When a neutral Au-on-Ag antisite in Au5Ag4Zn4 (space group P-1) (supercell of 26 atoms) is calculated with r²SCAN+SOC (remark: doubtful), the density of electronic states g(E) within roughly 0.4 eV on either side of the Fermi level is 0.298 states/eV per atom.
When SrNi12B6 (space group R-3m) is calculated with DFT-LDA, the density of electronic states g(E) within roughly 0.4 eV on either side of the Fermi level is 0.503 states/eV per atom.
We ran DFT (r2SCAN) on a neutral Zn vacancy (site 3 of 3) in MgPd6Zn5 (space group Cmmm) (36-atom cell) and found that its density of electronic states g(E) within roughly 0.4 eV on either side of the Fermi level is 0.227 states/eV per atom.
We ran rev-vdW-DF2 on Pt substituting for In (site 1 of 2) in InSnSb (space group R3m) (substitution level 1/8) and found that its density of electronic states g(E) within roughly 0.4 eV on either side of the Fermi level is 0.426 states/eV per atom.